crystal, system, measured, method, computed largest eigenvalue gap in the neighborhood of the Fermi level [eV], computed HOMO-LUMO gap [eV]
θ-Al2O3, "substitutional gallium impurity at the aluminum site (4-fold site), 1 in 12", "undoped Al2O3 (θ, C2/m): band gap = 7.4 eV", DFT (PBE), 4.110, 4.110